First-principles data

Formula, Symmetry, System, Functional, Remark, Result
conversion of acac* and O* into CH₃C(O)CHC(CH₂)O* and OH* over Cu(111), -, acac: acetylacetonate, rev-vdW-DF2, -, stretched C-H bond length in the TS geometry (bond breaking) 1.44 angstrom; transition-state H–O distance for the bond being formed 1.20 angstrom; TS imaginary mode frequency with a frozen slab (absolute value) 1132 cm^-1; net Bader charge on the adsorbate in the activated complex -1.70 e; zero-point energy correction to the forward activation energy -0.13 eV
amorphous InGaZnO4 of low density (5.53 g/cm³), -, "In atom (neighbours O at 2.06, 2.06, 2.09, 2.18 and 2.23 Å; nearest metal Zn at 2.89 Å; 3.54 Å from the defect) at an O vacancy holding one H (charge 0; as H on metal; the missing O was bonded to 1 In and 2 Ga; nearest metals Ga at 1.6 Å, In at 2.1 Å, Ga at 2.4 Å, In at 3.5 Å and Zn at 3.5 Å)", HSE06 on r2SCAN geometries, not checked against measurements; a learned potential made the glass; this method's Ga and In couplings were 30 to 70% too small in two measured radicals; the isotropic part lacks core polarization; this form is never the stable one in HSE06, A_iso(¹¹⁵In) 29.4 MHz; ¹¹⁵In HFCC (smallest-magnitude principal component) 23.3 MHz; intermediate-magnitude principal value of the ¹¹⁵In hyperfine tensor 23.9 MHz; principal hyperfine parameter A_ii of ¹¹⁵In (largest in magnitude) 41.0 MHz
rutile titanium dioxide, #136, "H-H pair (Hᵢ–Hᵢ), charge +1, spin 1/2, about C1 symmetry, nucleus: O with 3 Ti at 1.85 to 2.04 Å, 2.04 Å from the atom with the most spin", hybrid DFT (HSE06), this charge is never the stable one, "isotropic hyperfine interaction with the oxygen-17 nucleus 5.84 MHz; oxygen-17 anisotropic hyperfine constant b, defined by A∥ = a + 2b -2.87 MHz; net unpaired spin inside the atomic Voronoi polyhedron 0.015 electrons; s-orbital spin population in the atom's PAW sphere -0.001 electrons; p contribution to the site's PAW-sphere spin magnetisation -0.007 electrons"
"hydroxylated monoclinic HfO2(-111), with 2.3 terminal OH and 2.3 bridging OH per nm²", -, "C atom (in C8H8O2Ru; bonded to 2 H and 2 C; one of 2 alike) of the adsorbed product of the step Ru(chd)(CO)3 → Ru(chd)(CO)2* + CO (chd = 1,3-cyclohexadiene), coverage 0.76 per nm²", r2SCAN ΔSCF on r2SCAN+rVV10 geometries, "its lab check passed, but had no case like this; the product may have lower forms", carbon 1s ionisation energy referred to the adsorbate-free surface's vacuum level after calibration against a single measured line 289.73 eV
polar orthorhombic ZrO₂ (space group 29) with cation-site Gd at 6.25% and compensating O vacancies on 1.56% of the O sublattice, -, "(001) film at +3% biaxial strain, one quasi-random Zr30Gd2O63 cell, single domain, axis 1 the long one and 3 along the polarization as counted from fluorite", DFT (LDA), not checked against measurements, piezoelectric tensor element e33 -2.27 C m⁻²; piezoelectric tensor element e31 -2.32 C m⁻²; piezoelectric tensor element e32 -1.88 C m⁻²; piezoelectric tensor element e15 -0.39 C m⁻²; piezoelectric tensor element e24 0.61 C m⁻²
dissociation of SiH₂(NiPr₂) into SiH(NiPr₂) and H in the gas phase, -, -, ωB97M-V//ωB97X-D3(BJ), not checked against measurements, BDE(0 K) 2.03 eV
MoO₂(CH₃)Cl* + H* → MoO₂Cl* + CH₄* step on the (110) surface of Mo, -, -, r2SCAN+rVV10//rev-vdW-DF2, "the same calculation in rev-vdW-DF2 missed its lab check; the saddle is only one stage's, and another may be higher; DFT didn't follow the whole path", transition-state energy relative to the separately adsorbed reactants 1.14 eV
interstitial H in non-crystalline In-Ga oxide of metal ratio In:Ga = 1:2, -, 180-atom sample no. 2, DFT (r2SCAN), a learned potential made the glass; not checked against measurements; the RPA puts such levels lower in energy, depth of the (+1/-1) level below the conduction band edge with each charge state at its most stable site and only the hydride counted at -1 -0.91 eV; energy separation E_C − E_T for the +1/-1 transition between the lowest-energy sites of the two charge states -0.51 eV
clean Ru(0001), -, "reaction [C7H5O]* + Ru(EtCp)2 → EtCp* + [C7H5O]Ru(EtCp)* (Ru(EtCp)2 = bis(ethylcyclopentadienyl)ruthenium) at a full inhibitor layer of benzaldehyde (bound by benzaldehyde → C7H5O* + ½ H2; 2.5 per nm²), less one molecule per cell,, 1.57 nm² cell, gas at 10 Pa", transition-state theory on rev-vdW-DF2//r2SCAN+rVV10, not checked against measurements; with estimated vibrations, decadic logarithm of the rate coefficient in s⁻¹ for reaction out of the adsorbed state at 250 °C -12.5
a-SiO₂ with a surface OH coverage of 4.1 per nm², -, "tricarbonyl(trimethylenemethane)ruthenium adsorbed on a full inhibitor layer of 2,2,6,6-tetramethyl-3,5-heptanedione (enol) (bound by Hthd + OH* → C11H19O2* + H2O; 1.4 per nm²), less one molecule per cell,, 1.45 nm² cell, gas at 10 Pa", transition-state theory on HSE06-D3(BJ)//r2SCAN+rVV10, not checked against measurements; one patch of a glass that a learned potential made; the slab has a lower form; with estimated vibrations, "log10 of the equilibrium fractional coverage by the intact molecule at 250 °C, ignoring reactions -6.3"
CuAl, C2/m, "(110) surface, outer planes as cut: Al/Al/Al/Cu at depths of 0.0/0.5/0.9/1.4 Å, axes: 12.1 × 4.1 × 6.9 Å", RPBE//rev-vdW-DF2, not checked against measurements; the surface reconstructs far from this termination, WF 4.15 eV
single aluminum adatom on the silicon (100)-(2×1) surface with one hydrogen atom bonded to every dimer atom, -, -, transition-state theory on PBEsol with r2SCAN+rVV10's prefactor, "the same calculation in r2SCAN+rVV10 missed its lab check on barriers; only a scale, as the barrier is under 3 kT", k_hop per path along the easiest direction (T = 250 °C) 2.9e+11 s⁻¹; k_hop per path along the easiest direction (T = 400 °C) 4.8e+11 s⁻¹
the aqueous cleavage of the Si-N bond of Si(OH)3-N(SiH3)2 (a cluster model of silicon nitride) by water (helped by H2SO4), -, "3 further explicit waters, etchant at 1 mol/L, its parts already together, associative path", PBE0-D3(BJ)/SMD//B3LYP-D4, this method missed its lab check; ωB97M-V's Si-N barriers are far below those from measured etch rates, Gibbs free energy barrier at 25 °C (largest rise from the reactants or any preceding minimum) 55.4 kJ/mol; log10(k_Eyring/s⁻¹) per bond at 25 °C with 1 mol/L pre-associated etchant 3.1
a-InGaZnO (In:Ga:Zn = 5:1:6), -, "O atom (of a hydroxyl; neighbours Zn at 2.10 Å (which has 4 O), In at 2.25 Å (6 O), In at 2.32 Å (6 O); H at 0.973 Å; 0.97 Å from the defect) at interstitial H (charge +1; as a hydroxyl; nearest metals Zn at 2.3 Å, Zn at 2.5 Å, In at 2.5 Å, In at 2.7 Å and In at 2.9 Å), 1 eV broadening, energy scale calibrated to ZnO's measured peak", LAK with a full core hole on r2SCAN geometries, such values missed their lab check; a learned potential made the glass, oxygen K-edge XAS onset (0.25 Mb cross-section threshold) 533.49 eV; normalized first moment of the O K-edge XAS spectrum over 528–548 eV 538.77 eV; energy of the 1st of 2 peaks in the oxygen K-edge X-ray absorption spectrum 535.5 eV; energy position of oxygen K-edge XANES peak 2 of 2 538.5 eV
gaseous Sb(SiMe3)3⁻, -, "doublet, anion of: tris(trimethylsilyl)antimony", ωB97X-D3(BJ), the ion is at best metastable, vibrational zero-point energy 9.093 eV
a-InGaZnO (In:Ga:Zn = 2:1:1), -, "In atom (bonded to 5 O and 1 H; to 6 O without the defect; 2.15 Å from the defect) at an O vacancy holding two H (charge +2; as one H on metal and a hydroxyl; the missing O was bonded to 1 In, 1 Ga and 1 Zn; nearest metals Ga at 1.8 Å, Zn at 2.1 Å, In at 2.1 Å, Ga at 3.0 Å and Zn at 3.6 Å)", DFT (r2SCAN), "not checked against measurements; a learned potential made the glass; includes a lasting rearrangement of the glass; without the cell's charged background, about 0.2 eV higher per unit of positive charge; with the core hole its sign may differ", initial-state In 1s core-level binding energy shift relative to the In average in the defect-free film -0.06 eV; initial-state In 1s core-level binding energy shift relative to the same atom in the defect-free structure 0.62 eV
the gas-phase ion-pair formation e⁻ + GeMe3(O2CH) → GeMe2(O2CH)⁺ + CH3⁻ + e⁻, -, -, r2SCAN-D4//ωB97X-D3(BJ), not checked against measurements, 0 K thermochemical threshold energy 9.46 eV
clean W(110), -, "reaction Hf(NEtMe)4 → C12H31HfN4* + H* (by C-H scission; Hf(NEtMe)4 = tetrakis(ethylmethylamido)hafnium) at a full inhibitor layer of butanethiol (bound by BuSH → C4H9* + S* + ½ H2; 2.7 per nm²), 1.48 nm² cell", optB88-vdW//r2SCAN+rVV10, "not checked against measurements; its electronic state is in doubt; the inhibitors move aside, over an unknown barrier", activation barrier from the adsorbed state 1.06 eV
the gas-phase ion-pair formation e⁻ + Mg(NH2) → Mg⁺ + NH2⁻ + e⁻, -, -, PBE0-D3(BJ)//ωB97X-D3(BJ), not checked against measurements, 0 K thermochemical threshold energy 8.94 eV
a-Ta₂O₅ with a surface OH coverage of 4.7 per nm², -, "reaction O-H* + Ru(EtCp)(dmpd) → O-Ru(dmpd)* + EtCpH (Ru(EtCp)(dmpd) = (2,4-dimethylpentadienyl)(ethylcyclopentadienyl)ruthenium), 1.27 nm² cell, gas at 10 Pa", transition-state theory on rev-vdW-DF2//r2SCAN+rVV10, this method missed its lab check on sticking probabilities; one patch of a glass that a learned potential made; the saddle may be that of another motion; the slab has a lower form; with estimated vibrations, decadic logarithm of the rate coefficient in s⁻¹ for reaction out of the adsorbed state at 250 °C 1.4
amorphous SiN:H containing 20 at.% hydrogen (modeled as Si₄₄N₆₂H₂₆), -, "reaction Si-N + NH3 → Si-NH2 + H-N of one molecule with one Si-N bond, lowest found in a search over such bonds", r2SCAN on r2SCAN+rVV10 geometries, "barely checked against measurements; the glass is a bond-switching model; probably about 0.2 eV too low, to judge by coupled cluster on molecules; includes a lasting rearrangement of the glass", transition state energy E_TS (referenced to the free gas and pristine glass) 0.43 eV
rutile TiO2 with 2 Al for Ti and 1 O vacancy in 16 formula units, -, "lowest arrangement found, (001) film clamped to the lattice of RuO2, space group Fmm2", DFT (LDA), not checked against measurements; the rutile cell can't hold a distortion that may lower it, "strain energy relative to the unstrained cell 35.7 meV per formula unit; mean of the two in-plane principal stresses (tension taken as positive) -8.4 GPa; misfit strain u_m (biaxial, u_m > 0 for tension) -2.33 %"
HCl adsorbed on bare RuO2(110), -, "coverage 0.85 per nm², reacted: split into Cl (on Ru) and H (on O), 1 Cl-H bond opened", RPBE, the same calculation in r2SCAN+rVV10 missed its lab check; the slab's magnetism is unchecked, "reactive chemisorption energy, gas-phase reference (negative = exothermic) -1.43 eV"
second transition state in the aqueous cleavage of the Hf-O bond of Hf(OH)3-OAl(OH)2(H2O) (a cluster model of doped or mixed HfO2) by H2O2 (keeping its O-O bond), -, "3 further explicit waters, etchant at 1 mol/L, a path on which the metal first binds the new group; at this point: H transfer", ωB97M-V/SMD//B3LYP-D4, -, Wiberg bond index (WBI) for the Hf-O bond to the departing group 0.40; IAO-derived charge of the hafnium center 1.72 e; partial charge on the leaving oxygen from intrinsic atomic orbital analysis -0.88 e